[r2SCAN on r2SCAN+rVV10 geometries] amorphous HfO2 with 6.7 OH per nm², surface Hf atom (bonded to 6 O, and to I of the adsorbate; 3.1 Å below the adsorbate-free surface's top heavy atom) beside intact adsorbed HfI4, coverage 0.84 per nm² (remark: one small patch, and a learned potential made the glass): Bader atomic charge q(Hf) in the electronic ground state = 2.63 e, Bader charge on core-ionised Hf, counting the hole's positive charge = 2.75 e